formula  space group  system  method  d_min(B–P), q = +3 [angstrom]  d_min(B–P), q = +1 [angstrom]  d_min(B–P), q = 0 [angstrom]  d_min(B–P), q = -1 [angstrom]
zinc-blende GaP  F-43m  interstitial B  DFT-r2SCAN  1.93  1.86  1.76  1.90